| Compound | Space group | System | Theory | Remark | Result |
|---|---|---|---|---|---|
| Sc2BiSbTe6 | P1, No. 1 | substitutional As on the Te site (site 4 of 6), 1 out of 18 | HSE06+D3(BJ) | - | calculated gap between filled and empty levels 0.487 eV; net spin moment of the cell 1 μB; largest spin moment on one atom 0.318 μB |
| Cr2CoGaO6 | R3 | - | HSE | - | calculated gap between filled and empty levels 2.790 eV; largest spin moment on one atom 2.884 μB |
| zinc-blende BP | F-43m | Te substituting for B, 1 in 27 | HSE | - | calculated gap between filled and empty levels 0.000 eV |
| Zr2BrCl5 | Amm2 | S substituting for Cl (site 1 of 3), 1 in 20 | LDA | doubtful: a missing or small moment may come from starting with too little spin, or none | calculated gap between filled and empty levels 0.000 eV |
| GaAlTeSe | P3m1, No. 156 | neutral vacant Al site (site 3 of 4), 48-atom host supercell | r²SCAN+D3(BJ) | - | calculated gap between filled and empty levels 0.000 eV |
| PbO2 | Pnnm, No. 58 | substitutional S on the O site, 1 out of 16 | r²SCAN | - | calculated gap between filled and empty levels 0.169 eV |
| In8TeS2Se5 | P3m1, No. 156 | substitutional P on the S site (site 1 of 2), 1 out of 6 | CAM-B3LYP | - | calculated gap between filled and empty levels 2.322 eV |
| In8N3As5 | Pmm2, No. 25 | neutral In-on-As antisite defect (site 2 of 3), 32-atom host supercell | r²SCAN+D3(BJ) | - | calculated gap between filled and empty levels 0.000 eV |
| orthorhombic perovskite ScVO3 | - | - | HSE | - | calculated gap between filled and empty levels 2.439 eV; largest spin moment on one atom 1.615 μB |
| In2Ga4PAs5 | P3m1 | neutral Ga vacancy (site 4 of 4), 36-atom cell | HSE | - | calculated gap between filled and empty levels 0.000 eV |
| CaSnP2O8 | C2/m | Si substituting for P, 1 in 6 | HISS | - | calculated gap between filled and empty levels 3.454 eV; net spin moment of the cell 1 μB; largest spin moment on one atom 0.748 μB |
| In5Al3As4Sb4 | R3m | Ge substituting for Sb (site 4 of 4), 1 in 12 | HSE | - | calculated gap between filled and empty levels 0.000 eV |
| monoclinic Ga2S3 | Cc | Be substituting for Ga (site 2 of 2), 1 in 12 | DD-r²SCANH | - | calculated gap between filled and empty levels 0.000 eV; largest spin moment on one atom 0.195 μB |
| In4Ga3As3Sb4 | P1, No. 1 | substitutional Cd on the In site (site 1 of 4), 1 out of 8 | HSE | - | calculated gap between filled and empty levels 0.000 eV |
| InNiO3 | R3c, No. 161 | substitutional Sn on the Ni site, 1 out of 8 | GGA-PBEsol | - | calculated gap between filled and empty levels 0.000 eV |
| LaRhC2 | P41, No. 76 | neutral interstitial Rh, 32-atom host supercell | SCAN+rVV10 | - | calculated gap between filled and empty levels 0.000 eV |
| Cd4Sn5GeO16 | P-1 | neutral O vacancy (site 7 of 8), 26-atom cell | RS-DDH | - | calculated gap between filled and empty levels 1.409 eV |
| wurtzite InAs | P63mc | Pd substituting for In, 25% Pd | HSE | - | calculated gap between filled and empty levels 0.000 eV |
| In5Ga3P4As4 | Cm, No. 8 | substitutional Ge on the Ga site (site 2 of 3), 1 out of 6 | GGA-PBEsol | - | calculated gap between filled and empty levels 0.000 eV |
| Cd2OS | Pnma, No. 62 | substitutional Cu on the Cd site (4-fold site), 1 out of 16 | r²SCAN | - | calculated gap between filled and empty levels 0.000 eV |
| HfSnO4 | Pmmm | Bi substituting for Hf (site 2 of 2), 1 in 4 | r²SCANh | - | calculated gap between filled and empty levels 0.000 eV |
| α-PbO2-type SnO2 | Pbcn, No. 60 | substitutional Si on the O site, 1 out of 16 | DD-r²SCANH | - | calculated gap between filled and empty levels 2.137 eV |
| HgZnSeTe | P3m1, No. 156 | - | MN12-SX | - | calculated gap between filled and empty levels 0.115 eV |
| BiIn2SbTe6 | Cm, No. 8 | neutral interstitial Cu atom, 30-atom host supercell | OFR2 | - | calculated gap between filled and empty levels 0.000 eV |
| In4Ga3N7 | I-4m2, No. 119 | substitutional C on the N site (site 1 of 4), x_C = 14.3% | HSE | - | calculated gap between filled and empty levels 0.000 eV |
| FrHPo | Amm2 | - | HSE | doubtful: the k-mesh, or the interpolation on it, may be too coarse | calculated gap between filled and empty levels 0.173 eV; calculated widest gap near the Fermi level 0.232 eV |
| GeSb4STe6 | P-3m1, No. 164 | - | LDA | - | calculated gap between filled and empty levels 0.162 eV |
| TaTe4I | P-1, No. 2 | substitutional P on the Te site (site 3 of 4), x_P = 6.25% | HSE06+D3(BJ) | - | calculated gap between filled and empty levels 0.000 eV |
| Cd2HgSeTe2 | Cmc21 | Bi substituting for Se, 1 in 6 | rev-vdW-DF2 | - | calculated gap between filled and empty levels 0.000 eV |
| chalcopyrite CdSiAs2 | - | substitutional Bi on the Cd site, x_Bi = 25% | WC | - | calculated gap between filled and empty levels 0.000 eV |
| NaSr2InBr6 | R3, No. 146 | neutral vacant Sr site (site 2 of 2), 30-atom host supercell | DSH | - | calculated gap between filled and empty levels 2.398 eV |
| CdHg5S2Te4 | P3m1, No. 156 | substitutional P on the Te site (site 3 of 4), 1 out of 12 | r²SCAN | - | calculated gap between filled and empty levels 0.000 eV |